rev-vdW-DF2 run on LuOBiS2 (P4/nmm) finished: calculated band gap = 0.8 eV
HSE06 run on Cu4AgAl5 (P4/mmm) finished: calculated band gap = 0.0 eV
AM05 run on Hf2TiNi4Ge4 (Immm) finished: calculated band gap = 0.0 eV
mBJ run on Be4ZnTe5 (I-4m2) finished: calculated band gap = 2.6 eV
HSE06 run on CaZnCdSeO6 (R3) (remark: doubtful: the cells may differ in a second way, such as a distortion that only some of them made, so their differences needn't come from the stated change) finished: calculated band gap = 3.5 eV
GW (G0W0 from HSE06) run on AgNCO (Pm) finished: calculated band gap = 3.7 eV
HSE06 run on Ag8CuSn3 (P3m1) finished: calculated band gap = 0.0 eV
r2SCAN run on SrLi2Au2Al2 (R-3m) finished: calculated band gap = 0.0 eV
r²SCAN+D3(BJ) run on Zn2In2S5 (R3m), biaxially strained by -2.25% in the (11-20) plane finished: calculated band gap = 0.6 eV; vs observed: unstrained Zn2In2S5 (IIIa, R3m): band gap = 2.5 eV (300 K, direct, E perpendicular to c, reflection)
vdW-DF-cx run on MgCaSTe (Amm2), using the MgCdSTe cell parameters finished: calculated band gap = 1.3 eV
r²SCAN+rVV10 run on TlPb2F5 (I4/mmm), using the CsPb2F5 cell parameters finished: calculated band gap = 4.0 eV
rev-vdW-DF2 run on W2CoAg (Pmm2), at 4 GPa finished: calculated band gap = 0.0 eV